Crystal	Space group	System	Functional	Remark	Largest atomic moment, m<sub>max</sub> [μB]	Algebraically smallest magnetic moment on any atom (largest moment defined as positive) [μB]	net total of the atom-resolved magnetic moments (6-atom cell) [μB]
cubic TaN	Fm-3m, cubic	free-standing 0.47 nm thick (110) film, 3 atomic layers	r2SCAN meta-GGA	magnetic here, unlike the bulk, perhaps spuriously; functionals differ widely on its moments; another spin state competes	0.12	0.00	0.24